Computed values

Formula  Space group  System  Functional  Remark  Result
CrFe17Ga6  C2  -  DFT (PBEsol)  doubtful  a 9.677 angstrom; b 8.800 angstrom; c-axis length 6.544 angstrom
KBPO4F  Cc  substitutional Ga on the B site, 1/6 substitution  hybrid DFT (HSE06)  -  a 4.407 angstrom; b 8.063 angstrom; c-axis length 12.45 angstrom; average distance from the dopant site to its 4 nearest neighbors 1.797 angstrom; relative change in volume per atom 4.323 %
tin platinum selenide (Sn2PtSe6)  C2/m  -  r²SCAN+rVV10  -  a 13.72 angstrom; b 3.799 angstrom; c-axis length 8.810 angstrom; density 6.743 g/cm^3; average nearest-neighbor distance 2.600 angstrom; conventional unit-cell parameter β 103.6 °
lead cadmium zinc selenide (PbCdZn2Se4)  I-4  substitutional Li on the Pb site, 1/4 substitution  DFT (r2SCAN)  -  a 6.054 angstrom; c-axis length 11.68 angstrom; average distance from the dopant site to its 4 nearest neighbors 2.582 angstrom; relative change in volume per atom -3.616 %